First-principles data

CdZnS2 [P-4m2] by PBEsol → elastic modulus C33 92.83 GPa, elastic modulus C44 34.29 GPa, VRH Poisson's ratio 0.344, v_L (polycrystal) 4.718 km s⁻¹, isotropic aggregate V_S 2.301 km s⁻¹, θ_D from the mean sound velocity 275.6 K
RbCsCl2 [P-3m1], biaxially strained by +3% in the (0001) plane, cell otherwise fixed by PBEsol → total energy per atom referenced to zero strain 5.887 meV/atom, average in-plane normal stress (+ tensile, − compressive) 0.865 GPa
NbVSiN [R3m] by PBEsol → formation energy -0.79 eV/atom
Ta6CN2 [C2/m], -1.2% isotropic strain within the (001) plane by r2SCAN → cell length a 11.02 angstrom, length of lattice vector b 3.063 angstrom, cell parameter along the c axis 7.342 angstrom, calculated density 15.51 g/cm3, mean nearest-neighbour distance 2.172 angstrom, shortest bond length from Ta to its first coordination sphere 2.171 angstrom
VNb4Se8 [P63/mmc], at a pressure of 8 GPa by PET-OMat-S (machine-learned potential) → volume 19.1 A^3/atom
PtCo2Fe3 [P-3m1] by PBE → volume 12.6 A^3/atom
WAl3N4 [P-6m2] by MS2 → electronic density of states near the Fermi level (within about 0.2 eV) 0.160 states/eV per atom
Mo2AlNi [Pmm2], at 8 GPa by PBEsol → volume 13.4 A^3/atom
HfSi2N4 [R3m], -3% isotropic strain within the (11-20) plane by PBE → CBM effective mass 0.47 m_e
Si3Sn [P3m1], at a pressure of 1.5 GPa by PBEsol → cell length a 3.987 angstrom, cell parameter along the c axis 19.88 angstrom, calculated density 3.695 g/cm3, mean nearest-neighbour distance 2.401 angstrom, mean distance between the tin site and the 4 closest atoms 2.529 angstrom
NiPt3Fe2 [P2/m], applied [001]–[010] shear of +4.5% by PBEsol → electronic density of states near the Fermi level (within about 0.2 eV) 0.970 states/eV per atom, spin polarisation near the Fermi level -54.52 %, max. atomic spin moment m_s 2.955 μ_B
NbYO4 [P-4m2] by SCAN → hole conductivity effective mass (directional harmonic mean) 1.387 m_e
WSiC2 [Pm] by SevenNet-l3i5 (machine-learned potential) → minimum optical phonon frequency ω_min at the Γ point (imaginary modes negative) 44.13 cm^-1
AgNi [Cmmm] by PBEsol → calculated density 10.11 g/cm3, mean nearest-neighbour distance 2.600 angstrom, cell length a 2.806 angstrom, length of lattice vector b 4.453 angstrom, cell parameter along the c axis 4.378 angstrom, mean distance between the nickel site and the 10 closest atoms 2.654 angstrom
Pt2AgCu5 [Cmmm], -1.5% biaxial strain in the (010) plane by PBE → volume 13.6 A^3/atom
SnGe3Se4 [Pm] by rev-vdW-DF2 → volume 24.5 A^3/atom